Simulation summary

With HISS, we obtain for N_O defect near the interface between amorphous Al₂O₃ and the amorphous InGaZn₄O₇ beneath it (d_int = 2.2 Å (in a-InGaZn₄O₇, from interface #1)) (remark: one site in one model; shallow levels aren't counted; includes a wider rearrangement of the stack; a more oxidized form may be more stable) a lowest-formation-energy charge state with the Fermi level at the valence band edge of amorphous InGaZn₄O₇ of 5 e and a charge state of lowest formation energy at the conduction band minimum of amorphous InGaZn₄O₇ of -1 e.